Computed values

* C14H14B2CuN2O8S4 (space group P-1): r²SCAN+rVV10 shifted to the HSE06 gap refractive index at 589 nm in a direction 37° from the a axis 1.70, refractive index at 589 nm at 26° to the c axis 2.03, n (λ = 589 nm, E at 45° to b) 2.26
* Sc3Pd2 (space group P4/mbm): r²SCAN ε_2^inter(3 eV) 8.9, ε_2^inter(5 eV) 8.8
* FeNi4Ir2 (space group C2/m): r²SCAN EFG V_zz (Fe) -3.71 ×10²¹ V/m², EFG asymmetry (Fe) 0.97
* SrPdGeSi2 (space group I4mm): HSE theoretical bandgap 0.00 eV